Computed values

According to RPBE//r²SCAN+rVV10, the etch step (*Ge)(*GeH)(*Si)SiH → the surface without it + SiH2(g) (SiH2 leaving, with its neighbour's H) on Si0.5Ge0.5(100)-(2×1), with one H on each dimer atom (at the Si that starts bonded to H at 1.49, Si at 2.36, Ge at 2.40 and Ge at 2.45 Å, whose 2.40 Å bond breaks, whose 2.36 Å bond breaks, whose 2.45 Å bond breaks, 1.22 nm² cell) (remark: r2SCAN+rVV10 missed its lab check on barriers; for the first to leave a perfect terrace; one random arrangement of the alloy; other bonds change too; the products lie above the transition state; the saddle covers only part of the step) has an overall Ea (max. rise from any state to a later one, incl. desorption) of 4.43 eV.
At the ωB97M-V//r²SCAN+rVV10 level, the reaction O-H* + Ti(NMe2)4 → O-Ti(NMe2)3* + HNMe2 (first ligand exchange) on 4H-SiC(0001) with one OH on each top Si atom (0.98 nm² cell) (remark: r2SCAN+rVV10 missed its lab check on barriers; includes a rearrangement after desorption; on the hexagonally stacked one of this polytype's two terraces) shows an effective energy barrier including the desorption step (largest climb from any state to any later state) of 0.33 eV.
According to RPBE//r²SCAN+rVV10, the reaction O-H* + O-Ta(NtBu)(NEt2)2* → (O)2Ta(NtBu)(NEt2)* + HNEt2 (later ligand exchange; following O-H* + Ta(NtBu)(NEt2)3 → O-Ta(NtBu)(NEt2)2* + HNEt2; the grafted Ta is bonded to two O and one OH of the surface) on hydroxylated monoclinic HfO2(001), with 7.6 bridging OH per nm² (1.06 nm² cell) (remark: r2SCAN+rVV10 missed its lab check on barriers; the path ends above the lowest product, and the step's own rise may be far lower) has an overall Ea (max. rise from any state to a later state, incl. desorption) of 0.56 eV.
At the rev-vdW-DF2 level, outdiffusion of boron at the NiAl(100) surface with Al termination (1.5 B atoms/nm², from its most stable site up to 2.15 Å deep to that on the surface) (remark: not checked against measurements; a host atom moved far off its site; metastable, as a structure with a displaced host atom lies lower; the saddle leads to a state with a displaced host atom) shows an effective barrier for the overall process, ZPE not included of 0.36 eV, a zero-point energy correction to the barrier of -0.02 eV and a frequency factor at 300 °C of 7.2e+12 s⁻¹.
According to rev-vdW-DF2//r²SCAN+rVV10, the etch step *Al + *NH + HCl(g) + H2O(g) → *Al-Cl + *NH-H + H2O(g) (HCl splitting its H-Cl bond over Al and NH, with H2O as the proton's relay) on (10-10)-oriented AlN with one Al–OH bond per surface Al and one N–H bond per surface N (0.93 nm² cell) (remark: not checked against measurements; a better way to the gas may need less; a higher saddle may lie on the way; a lower path may exist; the saddle covers only a later part of the step; the surface is metastable, as it has a lower form) has an overall Ea (max. rise from any state to a later one, incl. desorption) of 2.57 eV.
At the r²SCAN+rVV10 on rescaled rev-vdW-DF2 geometries level, inward hopping of Cl atoms at the RhAl(110) surface with Al/Rh termination (1.3 Cl atoms/nm², from its most stable site on the surface to that 2.15 to 4.3 Å deep) (remark: not checked against measurements; the saddle leads to a state with a displaced host atom) shows an effective barrier for the overall process, ZPE not included of 9.00 eV.
According to BEEF-vdW on rescaled rev-vdW-DF2 geometries, inward hopping of H atoms at the TiSi(210) surface with Si/Ti termination (axes b < c < a, the most weakly bound atom of an adsorbed layer of 10.3 H atoms/nm² (10 per cell), with the others left on the surface, from its most stable site up to 2.15 Å deep to that 2.15 to 4.3 Å deep) (remark: not checked against measurements; the saddle leads to a state with another adatom moved) has an effective barrier for the overall process, ZPE not included of 0.88 eV.
According to HSE06-D3(BJ)//r²SCAN+rVV10 with a CCSD(T) cluster correction, the etch step (*N)2(*NH)SiH + HF(g) + NH3(g) → (*N)(*NH)SiHF + *NH + NH3(g) (HF breaking the Si-N back bond (to *N), with NH3 as the proton's relay) on β-Si3N4(0001) with 6.0 Si-H and 6.0 NH per nm² (1.50 nm² cell) (remark: r2SCAN+rVV10 missed its lab check on barriers; a better way to the gas may need less) has an overall Ea (max. rise from any state to a later one, incl. desorption) of 1.22 eV.
According to rev-vdW-DF2//r²SCAN+rVV10, the etch step *AlF2 + *O + HF(g) + H2O(g) → *AlF2-F + *O-H + H2O(g), where F is shared with Al (HF splitting its H-F bond over AlF2 and O, with H2O as the proton's relay) on amorphous Al2O3 surface with 7.2 fluorine atoms per square nanometer (at a site with one Al that starts bonded to F at 1.65, F at 1.72, O at 1.79 and O at 1.82 Å, 1.11 nm² cell) (remark: not checked against measurements; a better way to the gas may need less; a higher saddle may lie on the way; one patch of a glass that a learned potential made; one site of one small amorphous model; other bonds change too; the barrier may be largely the molecule's release from another site; the molecule first splits at other atoms; the saddle covers only a later part of the step; the surface is metastable, as it has a lower form) has an overall Ea (max. rise from any state to a later one, incl. desorption) of 1.51 eV.
According to rev-vdW-DF2//r²SCAN+rVV10, the reaction CH3(g) + H* → CH4(g) (abstraction by a radical) at a surface Ge atom on (111) face of germanium capped with hydrogen atoms (1.25 nm² cell) (remark: r2SCAN+rVV10 missed its lab check on barriers; its electronic state is in doubt; no saddle was found) has an effective energy barrier including the desorption step (largest climb from any state to any later state) of 0.09 eV.
According to RPBE on rescaled rev-vdW-DF2 geometries, inward transport of hydrogen atoms at the (111)-oriented platinum surface (the most weakly bound atom of an adsorbed layer of 10.6 H atoms/nm² (5 per cell), with the others left on the surface, from its most stable site on the surface to that up to 2.15 Å deep) (remark: not checked against measurements) has an effective barrier for the overall process, ZPE not included of 0.80 eV.
According to RPBE//r²SCAN+rVV10, the etch step (*N)(*O)2Si(OH) + H2O(g) + H2O(g) → (*N)(*O)Si(OH)2 + *OH + H2O(g) (H2O breaking the Si-O back bond, with a second H2O as the proton's relay) on amorphous Si2N2O with 1.7 NH2, 3.4 OH and 3.4 NH per nm² (at the Si that starts bonded to O at 1.62, O at 1.63, O at 1.63 and N at 1.71 Å, whose 1.63 Å bond breaks, 1.18 nm² cell) (remark: r2SCAN+rVV10 missed its lab check on barriers; a better way to the gas may need less; its edge-sharing tetrahedra may be unusually reactive; one patch of a glass that a learned potential made; one site of one small amorphous model; the surface is metastable, as it has a lower form) has an overall Ea (max. rise from any state to a later one, incl. desorption) of 1.28 eV.